Compound & Space group & Functional & Result \\
\hline
ThBiSb & P4/nmm, no. 129 & PBEsol with the coupling to phonons & Sommerfeld coefficient γ 3.19 mJ/(mol K²) \\
Nb$_2$BP & P6$_3$/mmc, no. 194 & PBE & net moment 0.00 μB/atom \\
K$_2$PbH$_2$S$_3$ & P1, no. 1 & r²SCAN+rVV10 & density 3.38 g/cm³; energy above competing phases 36 meV/atom; cohesive energy 3.18 eV/atom \\
RbB2F7 & P1 & r²SCAN+rVV10 & static permittivity 4.4 \\